At the r2SCAN level, antiperovskite Y₃AlC shows a permittivity at 633 nm (ε1) of 12 and a permittivity at 633 nm (ε2) of 15.

According to r2SCAN, Nb₄CTe₅ in C2/m has a permittivity at 633 nm (ε1) of 7.8 and a permittivity at 633 nm (ε2) of 14.

At the r2SCAN level, Y2PdIn8 in P4/mmm shows a permittivity at 633 nm (ε1) of -10 and a permittivity at 633 nm (ε2) of 28.

At the r2SCAN level, NbMo in Cmmm shows a permittivity at 633 nm (ε1) of -5.5 and a permittivity at 633 nm (ε2) of 29.

At the r2SCAN level, ScZrN in P-6m2 shows a permittivity at 633 nm (ε1) of 2.8 and a permittivity at 633 nm (ε2) of 18.

At the r2SCAN level, CaAgAu in C2/m shows a permittivity at 633 nm (ε1) of -5.7 and a permittivity at 633 nm (ε2) of 15.

At the r2SCAN level, NaCrAsO in Pmma shows a permittivity at 633 nm (ε1) of 6.9 and a permittivity at 633 nm (ε2) of 6.7.

At the r2SCAN+rVV10 level, PdPtAuTe4 in Imma shows a permittivity at 633 nm (ε1) of 0.75 and a permittivity at 633 nm (ε2) of 15.

According to r2SCAN, Nb2RhAu2 in Immm has a permittivity at 633 nm (ε1) of -0.97 and a permittivity at 633 nm (ε2) of 21.

At the r2SCAN level, Zr3Pd2PtIn3 in P-62m shows a permittivity at 633 nm (ε1) of 2.1 and a permittivity at 633 nm (ε2) of 29.

According to r2SCAN+rVV10, PdAuBi₄ in I4/mcm has a permittivity at 633 nm (ε1) of -7.7 and a permittivity at 633 nm (ε2) of 31.

According to r2SCAN, Mg₃Rh₃Bi in R3̄m has a permittivity at 633 nm (ε1) of -4.0 and a permittivity at 633 nm (ε2) of 21.

According to r2SCAN, NiRuZnAl in Pmmm has a permittivity at 633 nm (ε1) of -0.82 and a permittivity at 633 nm (ε2) of 20.

At the r2SCAN level, La₂ZrPt₄Ga₃ in P4̄m2 shows a permittivity at 633 nm (ε1) of 0.06 and a permittivity at 633 nm (ε2) of 14.

At the r2SCAN level, Y₃Mg₃CuAgGa in P6̄ shows a permittivity at 633 nm (ε1) of -8.5 and a permittivity at 633 nm (ε2) of 19.

According to r2SCAN, CaAlSn₂ in I4/mmm has a permittivity at 633 nm (ε1) of 3.9 and a permittivity at 633 nm (ε2) of 21.

At the r2SCAN level, Y₂Rh₄ZnGe₃ in P4̄m2 shows a permittivity at 633 nm (ε1) of -1.7 and a permittivity at 633 nm (ε2) of 16.

At the r2SCAN level, La₂Pd₂Ge₃ in Cmcm shows a permittivity at 633 nm (ε1) of 9.0 and a permittivity at 633 nm (ε2) of 18.

At the r2SCAN level, Mg₂Pd₃Ag₂ in R3̄m shows a permittivity at 633 nm (ε1) of -8.9 and a permittivity at 633 nm (ε2) of 12.

According to r2SCAN, PrAu₂Al₂ in P4/nmm has a permittivity at 633 nm (ε1) of -4.4 and a permittivity at 633 nm (ε2) of 11.

At the r2SCAN level, Ba₃CaAg₄ in P4/mmm shows a permittivity at 633 nm (ε1) of 2.4 and a permittivity at 633 nm (ε2) of 8.1.

According to r2SCAN+rVV10, La₄IrPS₂ in P2/m has a permittivity at 633 nm (ε1) of 9.1 and a permittivity at 633 nm (ε2) of 3.5.

At the r2SCAN level, Ca2PtGa2 in C2/m shows a permittivity at 633 nm (ε1) of -2.6 and a permittivity at 633 nm (ε2) of 14.

At the r2SCAN+rVV10 level, NdTe2 in P4/nmm shows a permittivity at 633 nm (ε1) of 5.5 and a permittivity at 633 nm (ε2) of 3.9.

According to r2SCAN, LaHgGe in C2/m has a permittivity at 633 nm (ε1) of 2.9 and a permittivity at 633 nm (ε2) of 13.

According to r2SCAN, SrRuAgP in P4/nmm has a permittivity at 633 nm (ε1) of -2.8 and a permittivity at 633 nm (ε2) of 13.

At the r2SCAN level, SrSc₄Cu₅ in P4/mmm shows a permittivity at 633 nm (ε1) of -2.7 and a permittivity at 633 nm (ε2) of 8.2.

At the r2SCAN level, Ca₂Pt₄SnSb₃ in P4̄m2 shows a permittivity at 633 nm (ε1) of -3.8 and a permittivity at 633 nm (ε2) of 11.

According to r2SCAN, Ba₃Al₂Si₂ in Immm has a permittivity at 633 nm (ε1) of 7.4 and a permittivity at 633 nm (ε2) of 12.

According to r2SCAN, NiRu₄Ir₅ in P4/mmm has a permittivity at 633 nm (ε1) of -22 and a permittivity at 633 nm (ε2) of 41.

According to r2SCAN, BaPtGa in P2₁3 has a permittivity at 633 nm (ε1) of 7.9 and a permittivity at 633 nm (ε2) of 11.

At the r2SCAN level, Ba₂PdPt₃Ge₄ in P4̄m2 shows a permittivity at 633 nm (ε1) of -11 and a permittivity at 633 nm (ε2) of 13.